Simulation summary

Crystal & Space group & Case & Functional & Remark & Result \\
\hline
RhAl & Pm-3m, cubic & substitutional Zr on the Rh site (ZrRh), rich limits from the elemental reference phases or the onset of spontaneous vacancy formation, neglecting secondary compound phases & RPBE on r2SCAN geometries & not checked against measurements; may not be converged with the cell's size & Zr impurity formation energy in the Rh-rich limit, referenced to bulk Zr 2.81 eV; Zr impurity formation energy in the Al-rich limit, referenced to bulk Zr 1.22 eV \\
hexagonal BN & - & substitutional Mg on the B site (MgB), net spin moment: 2 μB for charge +1, 1 μB for charge 0 & DD-r2SCAN & it has rearranged away from the named sites; such barriers missed their lab check, and real ones can be far lower & Marcus-theory energy barrier to hole capture, initial charge 0 0.30 eV \\
the aqueous cleavage of the Si-O bond of Si(OH)3-OSiH3 (a cluster model of SiO2) by H3PO4 & - & 2 further explicit waters, etchant at 1 mol/L, associative path & ωB97M-V/SMD//B3LYP-D4 & this method missed its lab check & ΔE‡_elec(gas) contribution to ΔG‡ (25 °C) -1.6 kJ/mol; continuum solvation contribution to the Gibbs energy of activation at 25 °C 1.3 kJ/mol; ZPE part of the Gibbs barrier (25 °C) 6.1 kJ/mol; thermal enthalpy contribution to ΔG‡ at 25 °C -4.0 kJ/mol; -TΔS term in the Gibbs free energy barrier at 25 °C 62.5 kJ/mol \\
Si adatom on Mo(211) & - & - & transition-state theory on r2SCAN+rVV10 & this method missed its lab check on barriers; the slab's magnetism may be an artefact & hop frequency per pathway in the easiest direction at 25 °C 200 s⁻¹; hop frequency per pathway in the easiest direction at 100 °C 24000 s⁻¹; hop frequency per pathway in the easiest direction at 250 °C 5.8e+06 s⁻¹; hop frequency per pathway in the easiest direction at 400 °C 1.2e+08 s⁻¹ \\
pristine (-111) facet of m-HfO2 & - & Cl atom (in Cl3Ti; bonded to Ti, and to Hf of the surface) of the adsorbed product of the step TiCl3* → TiCl2* + Cl* (earlier: TiCl4 dissociates at its bond to Cl), surface coverage 0.76 nm⁻² & HSE06 ΔSCF on r2SCAN+rVV10 geometries & its lab check passed, but had no case like this; the product may have lower forms & Cl 2p3/2 core ionization energy (relative to the vacuum level of the surface with no adsorbate, calibrated using one experimental peak) 204.66 eV \\
bixbyite In2O3 & Ia-3 & Mo on In's site next to Zn on In's site, charge +2, on the In site with 6 O at 2.13 to 2.23 Å, atom: O with 1 Mo at 1.81 Å and 2 In at 2.38 Å, 1.8 Å from the defect & r2SCAN ΔSCF & such values missed their lab check & O 1s core-level binding energy shift from the defect-free crystal 1.55 eV; O 1s BE shift due to initial-state effects, relative to the perfect lattice 1.93 eV; final-state term of the O 1s CLS (referenced to the defect-free bulk) -0.38 eV \\
α-cristobalite SiO2(101) with 4.9 single silanols per nm² & - & reaction O-Co(iPr-amd)* + NH3 → O-Co(NH2)* + HiPr-amd (co-reactant's ligand exchange; following O-H* + Co(iPr-amd)2 → O-Co(iPr-amd)* + HiPr-amd; the grafted Co is bonded to one O and one OH of the surface; iPr-amd = N,N'-diisopropylacetamidinato), 1.63 nm² cell & rev-vdW-DF2//r2SCAN+rVV10 & not checked against measurements; the reference surface isn't in its lowest form; the reference surface relaxed to a lower form & adsorption energy before reaction (negative if bound) -0.98 eV; reaction energy from separated reactants to separated products 0.90 eV; reaction energy from separated reactants to separated products, best site found 0.71 eV; reaction energy from separated reactants to adsorbed products, before desorption -0.56 eV; E_des of the gaseous product 1.46 eV \\
α-Al2O3 & R-3c & Zn on Al's site next to interstitial H, charge +1, spin 1/2, about C1 symmetry, nucleus: Zn with 4 O at 1.83 to 2.23 Å and 1 H at 2.03 Å, part of the defect, 2.59 Å from the atom with the most spin & PBEsol on HSE06 geometries & the isotropic part lacks core polarization & isotropic hyperfine coupling constant of ⁶⁷Zn -7.16 MHz; Zn-67 anisotropic HFCC A_dip (A∥ = A_iso + 2A_dip) 2.74 MHz \\
Ge-I & - & N-O pair (N_{Ge}–O_{i}), at the measured lattice, charge +1, Cs symmetry, local vibrational mode: the 4th highest of 5, shared by the defect's O and N & DFT-r2SCAN & - & KE(defect N)/KE(mode) 0.63; KE(defect O)/KE(mode) 0.14; squared amplitude of the normalized mass-weighted eigenvector on a Ge atom 1.81 Å from the defect O 0.11; squared amplitude of the normalized mass-weighted eigenvector on a Ge atom 1.75 Å from the defect O 0.06; squared amplitude of the normalized mass-weighted eigenvector on a Ge atom 2.05 Å from the defect N 0.03; tilt of the defect N atom's oscillation direction away from ⟨100⟩ 9 deg \\
4H-SiC & P63mc & Sc on Si's site next to interstitial H, on the quasi-cubic site of Si, net spin 1 μB at charge -1 and 0 μB at charge -2, in a metastable form at charge -1 & DFT-r2SCAN & one charge is never the lowest (negative U); this method missed its lab check & ε(2-/-) − E_v 1.01 eV; E_c − ε(2-/-) 1.60 eV \\
one Sr atom on free-standing monolayer 1T-HfSe2 with one Se vacancy in the upper face & - & where it lands from above & r2SCAN+rVV10 & this method missed its lab check & out-of-plane position relative to the sheet centre plane 2.79 Å \\
amorphous In-Zn oxide (In:Zn = 1:1) & - & O atom (bonded to 1 In and 2 Zn; 1.91 Å from the defect) at interstitial H (charge -1; as a hydroxyl; nearest metals Zn at 2.5 Å, Zn at 2.5 Å, In at 2.6 Å, In at 2.9 Å and In at 3.1 Å) & HSE06 on r2SCAN geometries & such values missed their lab check; a learned potential made the glass; it may ionize in a larger cell; metals trap two of the electrons, and in HSE06 such forms are almost never as stable as charge +1; includes a lasting rearrangement of the glass & ¹⁷O quadrupole coupling constant (C_Q) 3.53 MHz \\
amorphous InGaZnO4 (cooled at 3 K/ps) & - & Ga atom (bonded to 5 O; 2.48 Å from the defect) at interstitial H (charge +1; as a hydroxyl; nearest metals Ga at 2.5 Å, In at 2.7 Å, Ga at 2.9 Å, In at 3.1 Å and Zn at 3.1 Å) & HSE06 on r2SCAN geometries & such values missed their lab check; a learned potential made the glass & ⁷¹Ga NMR quadrupolar coupling parameter C_Q 11.3 MHz \\
non-crystalline In-Ta oxide with In and Ta in a 5:1 molar ratio & - & - & DFT-r2SCAN & a learned potential made the glass; not checked against measurements & fraction of In atoms with coordination number 4 1 %; fraction of In atoms with coordination number 5 40 %; fraction of In atoms with coordination number 6 56 %; fraction of In atoms with coordination number 7 4 % \\
a single Mo adatom on Cu(100) with Cr in a quarter of its top layer & - & - & transition-state theory on PBEsol & not checked against measurements; the search for paths was incomplete; a lower route may have been missed; a saddle lies slightly off the traced path; functionals disagree on its spin; the added element's arrangement is assumed & hopping rate per path in the second easiest direction at 25 °C 8.3e-15 s⁻¹; hopping rate per path in the second easiest direction at 100 °C 2e-09 s⁻¹; hopping rate per path in the second easiest direction at 250 °C 0.0029 s⁻¹; hopping rate per path in the second easiest direction at 400 °C 7.4 s⁻¹ \\
clean β-Ga2O3(010) surface & - & Si atom (bonded to 3 C and Cl) of intact adsorbed SiMe3Cl, surface coverage 0.73 nm⁻² & HSE06 ΔSCF on r2SCAN+rVV10 geometries & its lab check passed, but had no case like this; the surface is metastable, as it has a lower form; at best metastable, as a reacted form is lower & Si 2p3/2 core ionization energy (relative to the vacuum level of the surface with no adsorbate, calibrated using one experimental peak) 107.74 eV \\
5L WSe2 with AbA-BcB-CaC-AbA-BaB stacking & - & stacking sequence read from the bottom up, capital letters denote anions & optB86b-vdW & not checked against measurements; sensitive to the choice of valence shells & binding energy per interface between layers 24.99 meV/Å² \\
short-circuited TiN(111)/HfO2(001)/TiN(111) capacitor with a polar Pca2_1 film and Ti-terminated electrodes & - & 8 cation planes thick, rock-salt TiN strained to fit the film, abrupt single-domain model, polarization counted from cubic fluorite, with 1/2 F added for each outermost cation at its top interface, polarized away from the top interface & spin-polarized r2SCAN+rVV10 on geometries relaxed without spin & not checked against measurements; includes any change in the interface's reconstruction & energy change from the stoichiometric interface (relative to F2 at 0 K, uncorrected) -4.82 eV per F added \\
O loss from MoOCl4* to give MoCl4* and O* on the Si-terminated (110) facet of Mo3Si already carrying 7.4 Cl adatoms per nm² & - & slab area 1.35 × 10⁻¹⁴ cm² per cell & optB88-vdW//rev-vdW-DF2 & the same calculation in rev-vdW-DF2 missed its lab check on clean surfaces' barriers; the layer rearranges into a higher form than its reference, and a lower one may exist & activation energy (E_a) relative to the adsorbed reactant state 1.47 eV \\
aqueous-phase scission of the silicon–germanium bond in Si(GeH3)(OH)2-GeH3 (a molecular model for SiGe) by the OH⁻ ion & - & no added explicit water, 1 mol L⁻¹ etchant, associative reaction path & PBE0-D3(BJ)/SMD//B3LYP-D4 & this method missed its lab check; with so few waters the separated reactants lie too high, so the etchant seems too reactive & Gibbs free energy of association of the separated reactants into the reactant complex at 25 °C -60.1 kJ/mol; ΔG‡(TS1) vs. separated reactants (Si–O formation + H transfer, 25 °C) 0.4 kJ/mol; G(first intermediate, adduct) − G(separated reactants) at 25 °C -53.9 kJ/mol; relative free energy of the bond-cleaved second intermediate bearing a new group on its center (25 °C, sum of isolated reactants set to zero) -89.7 kJ/mol; Gibbs free energy of TS3 (H transfer) relative to the separated reactants at 25 °C -76.4 kJ/mol; relative free energy of the product complex (PC) at 25 °C, with the sum of the isolated reactants set to zero -123.9 kJ/mol \\
Co(CO)2* dissociation into Co(CO)* and CO* on Co(0001) & - & - & harmonic transition-state theory on rev-vdW-DF2 & this method missed its lab check on barriers; a ligand is bound by another atom than usual & common logarithm of the rate constant of the back reaction in s⁻¹ per site, at 300 °C and unit coverages 11.6 \\
the reaction NH3* → NH2* + H* on Ir(111) precovered with 1.9 (Cp) per nm² & - & 1.61 nm² cell & rev-vdW-DF2 & the layer has a lower arrangement that the search missed & N-H separation at the saddle point for the dissociating bond 1.63 Å; imaginary frequency of the transition state (magnitude, rigid slab) 824 cm-1; net QTAIM charge on the adsorbate in the transition state -0.14 e; ZPVE correction to the forward barrier height -0.23 eV \\
Al vacancy near the interface of a Si3N4 layer on the polar faces of Al0.25Ga0.75N & - & 3.2 Å deep in Al0.25Ga0.75N, measured from interface 1 (metal-polar (0001) face of Al0.25Ga0.75N against Si3N4), 4 N neighbours & DFT-HSE06 & one site in one model; the defect moves or rebonds away from this site & total spin moment in charge state -3 0.00 μB; R_min(N-N) across the vacancy (charge -3) 3.50 Å \\
H-covered Al0.25Ga0.75N(0001) & - & band of the Ga-H stretch of GaH bonded to three N (2 modes per cell) at the reacting site before the step H* + H* → H2(g) (at two neighbouring top atoms (Ga-H and Ga-H); with H on three top atoms in four), computational cell 1.0 nm² in area & DFT-PBEsol & - & harmonic vibrational frequency (intensity-weighted average) 1960 cm-1 \\
one Sn atom on free-standing monolayer 1H-MoTe2 with one Mo vacancy & - & at the transition state for passing through & r2SCAN+rVV10 & - & distance from the sheet's mid-plane 2.02 Å; Bader charge on the Sn atom 0.57 e; atomic moment of tin by Hirshfeld analysis 0.24 μB; total magnetization 0.0 μB; closest Sn–Te distance 2.67 Å; sheet distortion energy (E_dist) 1.68 eV \\
gas-phase proton-transfer reaction Hf(CH3O)2(OH)2 + H2O → Hf(CH3O)(OH)3 + CH3OH & - & - & PW6B95-D3(BJ)//ωB97X-D3(BJ) & the same calculation in ωB97M-V missed its lab check on transition metals' reaction enthalpies & heat of reaction ΔH at 298 K 9.5 kJ/mol \\
hydroxylated wurtzite ZnO(10-10), with 3.0 terminal OH, 3.0 bridging OH and 3.0 H2O per nm² & - & etch step *Zn + *OH + HF(g) + HF(g) → *Zn-F + HF(g) + H2O(g) (HF turning OH into H2O, with a second HF as the proton's relay), simulation box with 1.34 nm² in-plane area & r2SCAN+rVV10 & - & r(Zn–F) (newly formed bond, product) 1.92 Å \\
attack of the F⁻ ion on Si(SiH3)3–Br (a cluster mimicking halogen-etched silicon) with Si–Br bond cleavage under aqueous conditions & - & 1 additional explicit water molecule(s), etchant 1 mol/L, associative pathway & r2SCAN-D4/SMD//B3LYP-D4 & this method missed its lab check; no saddle was found, so a constrained structure stands in for it; in ωB97M-V/SMD it lies below a neighboring minimum, so is no barrier from that side; with so few waters the separated reactants lie too high, so the etchant seems too reactive & ΔG‡(TS1) vs. separated reactants (Si–F formation, 25 °C) 17.0 kJ/mol \\
amorphous InGaZnO_x (In/Ga/Zn molar ratio 1/2/1) & - & O atom (bonded to 1 In, 1 Ga and 1 Zn; 3.55 Å from the defect) at an O vacancy holding two H (charge +2; as one H on metal and a hydroxyl; the missing O was bonded to 2 Ga and 1 Zn; nearest metals Ga at 1.6 Å, Zn at 2.7 Å, Ga at 2.8 Å, Ga at 2.8 Å and Ga at 3.1 Å) & LAK on r2SCAN geometries & such values missed their lab check; a learned potential made the glass & ¹⁷O quadrupole coupling constant (C_Q) -3.32 MHz \\
oxygen vacancy (V_O) close to the interface of ZnO(11-20) with amorphous Al2O3 & - & 5.3 Å inside amorphous Al2O3 from interface 2, site coordinated by 3 Al, Fermi level at the valence band maximum of ZnO, relative to O2 molecules & DFT-r2SCAN & one site in one model; not checked against measurements & formation energy for a defect charge of +1 4.67 eV; formation energy for a defect charge of 0 6.37 eV \\
RhSi & Pnma & interstitial Pt & RPBE on r2SCAN geometries & not checked against measurements; it pushes an atom of Rh off its site & solution energy of Pt relative to bulk Pt 2.47 eV \\
gas-phase ligand transfer Ti(N(CH3)2)4 + BCl3 -> Ti(N(CH3)2)3Cl + BCl2N(CH3)2 & - & - & transition-state theory with Eckart tunneling on r2SCAN-D4//ωB97X-D3(BJ) & not checked against measurements; in ωB97M-V at 300 °C it's limited by collisions, so only an upper bound; overstated, as the saddle lies below the reactants & log10 of the high-pressure-limit rate constant (cm³ molecule⁻¹ s⁻¹) at 100 °C -9.6; log10 of the high-pressure-limit rate constant (cm³ molecule⁻¹ s⁻¹) at 200 °C -9.5; log10 of the high-pressure-limit rate constant (cm³ molecule⁻¹ s⁻¹) at 300 °C -9.5; log10 of the high-pressure-limit rate constant (cm³ molecule⁻¹ s⁻¹) at 400 °C -9.5 \\